Simulation summary

We ran DFT-r2SCAN on Pd2LuGe2 (space group I4/mmm, no. 139) and found that its ρ0 × λ (∥ c) is 7.583 10⁻¹⁶ Ω m².
When PtK2S2 (space group Cmc21, no. 36) (at 4 GPa) is calculated with DFT-HSE06, the calculated Eg is 2.52 eV.
We ran PET-OMat-S (machine-learned potential) on Ir2LaGeSi (space group I4mm, no. 107) and found that its bulk modulus K is 133 GPa.
When Zn6AuPdIr4 (space group I4/mmm, no. 139) (+2% uniaxial strain along [001], other dimensions held) is calculated with DFT-PBEsol, the D(E) averaged from about 0.4 eV below to about 0.4 eV above EF is 0.507 states/eV per atom, the E(ε) − E(0) is 4.352 meV atom⁻¹ and the axial stress under uniaxial loading (tensile positive) is 4.831 GPa.
When Nb2InC (P63/mmc) is measured, the density is 8.3 g/cm³. When Nb2InC (space group R-3m) is calculated with DFT-r2SCAN, the density ρ is 8.142 g/cc, the ⟨dNN⟩ is 2.404 Å, the a-axis lattice constant is 3.188 Å, the c lattice constant is 21.74 Å and the mean distance d_avg of the 3 nearest atoms from the Nb site is 2.185 Å.
We ran DFT-PBEsol on TaMo6 (space group R-3m) and found that its resistivity ρ at 300 K is 6.0 μΩ cm.
When Nb2PtAl3 (space group P63/mmc) is calculated with DFT-PBEsol, the cell volume per atom is 15.4 A^3/atom.
We ran r²SCAN+rVV10 on Mg2CuAs2O8 (space group P-1, no. 2) (remark: doubtful) and found that its hole effective mass mh* harmonically averaged over directions is 3.324 m_0.